Computed values

Q: What does HSE06 give for tetragonal LuBiO4 (I41/a)?
A: The average volume per atom is 13 A^3/atom.